First-principles data

amorphous InGaZnO4 with 6.9 OH/nm², band of the O-H stretch of weakly hydrogen-bonded OH bonded to Ga and In (one mode per cell) at the reacting site after the step O-H* + Si(OEt)4 → O-Si(OEt)3* + EtOH, simulation cell of 1.2 nm² | r²SCAN+rVV10 (remark: such values missed their lab check in r2SCAN+rVV10; one small patch, and a learned potential made the glass; the product may have lower forms) | harmonic frequency ω 3732 cm^-1 | harmonic frequency of the deuterated isotopologue (D replacing H) 2716 cm^-1
In-site-doped In2O3 (Ia-3) with [Zr]/([Zr] + [In]) = 1.56% (4.8×10²⁰ cm⁻³), neutral dopant in a periodic supercell, site coordinated by 6 O, undoped r2SCAN lattice parameters, site symmetry 2, without SOC | r2SCAN (remark: not checked against measurements; another form is close in energy, and other methods may prefer it) | EF relative to the CB edge (undoped host, equal number of excess electrons, jellium countercharge) 0.846 eV
interstitial O near the interface of amorphous HfO2 on monolayer WS2, 0.1 Å into the monolayer WS2 from interface 1, bonded to 1 S at charge 0, bonded to 1 H + 1 Hf at charge -2 | HSE06+D3(BJ) (remark: one site in one model; its depth differs with its charge) | total spin magnetisation in charge state -1 1 μ_B | shortest bond length of the O atom, to Hf, charge state -1 2.116 Å | IAO charge of the O atom, charge state -1 -0.59 e | highest Hirshfeld atomic spin density, on O, q = -1 0.66 μ_B
gallium arsenide (GaAs), Se–vacancy complex (SeAs–VAs), M_tot = 1 μ_B at q = -1, M_tot = 0 μ_B at q = -2, metastable state at q = -1 | HSE06 (remark: one charge is never the lowest (negative U); the same atoms are lower as another defect; it has rearranged away from the named sites; from an extrapolated curve; such barriers missed their lab check, and real ones can be far lower) | classical hole capture barrier at charge -2 from the configuration coordinate diagram 0.70 eV
silicon (Si), Au–N complex (AuSi–NSi), μ_tot(q = 0) = 2 μB, μ_tot(q = -1) = 1 μB | HSE06 (remark: the spin is unsure) | (0/-1) level relative to the valence band maximum 0.74 eV | (0/-1) level's depth below the conduction band minimum 0.40 eV
amorphous In-Ga-Zn oxide (In:Ga:Zn = 5:1:6), O atom (bonded to 1 In and 3 Zn at 1.90 to 2.32 Å), defect-free, quenched sample 5 | HSE06 on r²SCAN geometries (remark: such values missed their lab check; a learned potential made the glass) | ¹⁷O C_Q -2.12 MHz
α-AlF3(01-12) with one extra AlF3 formula unit, ligand transfer F* + NbCl5 → Cl* + NbFCl4, which hands Cl to the added Al atom (originally bonded to 5 F), cell area 1.92 nm² | RPBE//r²SCAN+rVV10 (remark: r2SCAN+rVV10 missed its lab check on barriers; a higher saddle may lie on the way; a lower path may exist; a more strongly bound state lies off this path; the barrier may be largely the molecule's release from another site) | overall barrier including desorption (largest rise from any state to a later one) 0.76 eV
In-Zn-O in the amorphous phase (In:Zn at. ratio 1:2), O atom (bonded to 2 In and 2 Zn; 3.01 Å from the defect) at an O vacancy holding one H (charge +1; as H on metal; the missing O was bonded to 2 In and 2 Zn; nearest metals Zn at 1.9 Å, In at 2.0 Å, Zn at 2.3 Å, In at 2.4 Å and Zn at 3.3 Å) | r2SCAN (remark: not checked against measurements; a learned potential made the glass; without the cell's charged background, about 0.2 eV higher per unit of positive charge; with the core hole its sign may differ) | initial-state O 1s core-level shift (CLS) from the mean O binding energy in the defect-free film 0.25 eV | initial-state O 1s core-level shift (CLS) from the same atom's binding energy in the pristine structure 0.07 eV
titanium aluminum carbide (Ti2AlC) (#194), Rh interstitial defect (Rh_i) | r2SCAN (remark: not checked against measurements) | heat of solution of Rh from bulk rhodium -0.27 eV
the gas-phase protolysis Ta(CH3)(OH)2Cl2 + H2O → Ta(OH)3Cl2 + CH4 | ωB97M-V//ωB97X-D3(BJ) (remark: this method missed its lab check on transition metals' reaction enthalpies) | H(products) − H(reactants) at 298 K -141.3 kJ/mol | Gibbs free energy change for the reaction at 100 °C and 1 bar -137.0 kJ/mol | Gibbs free energy change for the reaction at 200 °C and 1 bar -135.8 kJ/mol | Gibbs free energy change for the reaction at 300 °C and 1 bar -134.4 kJ/mol | Gibbs free energy change for the reaction at 400 °C and 1 bar -133.0 kJ/mol
tungsten disilicide (WSi2) (#139), one C atom captured by the Si monovacancy, C adjacent to 1 Si and 4 W | r2SCAN | Bader charge on C -1.29 e | Bader atomic volume of carbon 11.4 Å³
tetragonal strontium titanate, Rh-on-Ti substitution (RhTi), charge 0, spin 1/2, about C1 symmetry, nucleus: O with 1 Ti at 1.95 Å, 1 Rh at 1.96 Å and 3 Sr at 2.68 to 2.76 Å, 1.96 Å from the atom with the most spin, mean of 2 alike | r²SCAN on HSE06 geometries (remark: some of the distortion may be the host's own; in a test radical the isotropic part was over 25% off the all-electron value) | ¹⁷O Fermi contact term -7.60 MHz | ¹⁷O anisotropic HFCC A_aniso (A∥ = A_iso + 2A_aniso) -11.0 MHz